When Rb2PdF5 (space group P4/mmm) (at 2.5 gigapascals) is calculated with HSE06, the N(E) within ~0.2 eV of EF is 0.053 states/eV per atom. When Nb2GaSb3 (space group P-4m2) is calculated with PBEsol, the ΔHf is -0.32 eV/atom. When MgZn4O5 (space group I4/m) is calculated with LDA (remark: doubtful: it includes the strain energy of another functional's geometry), the ΔHf is -1.80 eV/atom. We ran HSE06 on Ca2MnO3 (space group Immm) and found that its min. optical phonon freq. at Γ (imag. as negative) is 174.1 cm-1. When NaBaLaBr6 (space group P3) is calculated with MACE-MPA-0 (machine-learned potential), the cell volume per atom is 31.3 Å³ per atom. When SnPt2S4Se2 (space group P3m1) (uniaxial [1-100] strain of +3%) is calculated with rVV10, the strain energy Es is 7.143 meV per atom and the tension-positive uniaxial stress is 3.604 GPa. When Rb2KIrO6 (space group Fm-3m) is calculated with PBEsol, the bulk modulus K is 41 GPa. We ran PBEsol0+SOC on CaAsH (space group P21/m) and found that its bulk modulus K is 44 GPa. When VWAuPt (space group Pmmm) (in the unit cell of VWRhPt) is calculated with PBEsol, the min. optical phonon freq. at Γ (imag. as negative) is 100.8 cm-1. When TiSi3C4 (space group P3m1) is calculated with r2SCAN, the cell volume per atom is 11.0 Å³ per atom. When HgZn4S3Te2 (space group Imm2) is calculated with HSE06, the mass density is 5.522 g cm⁻³, the avg. NN distance rNN is 2.460 Å, the unit cell dimension a is 4.092 Å, the b-axis lattice constant is 4.123 Å, the unit-cell edge length c is 29.00 Å and the average Hg-site bond length (4 nearest neighbors) is 2.675 Å. We ran HSE06 on Sn2Si3C4Ge (space group I-4m2) and found that its cell volume per atom is 14.3 Å³ per atom. When CsBaGaCl6 (space group P312) is calculated with PBEsol, the ΔHf is -1.82 eV/atom. When KNaCdS2 (space group P2/c) is calculated with r2SCAN, the average Na-site bond length (2 nearest neighbors) is 2.589 Å. When RuIn2 (space group P4/mmm) is calculated with MACE-MPA-0 (machine-learned potential) (remark: without LO-TO splitting), the maximum zone-center phonon frequency (no LO-TO splitting) is 195 cm-1. When α-NiS is calculated with HSEsol, the min. optical phonon freq. at Γ (imag. as negative) is 120.0 cm-1.